Simulation summary

[HSE12s] sodium lanthanum titanate (NaLaTi2O6) [R3] (remark: doubtful): mean electron effective mass = 0.67 electron masses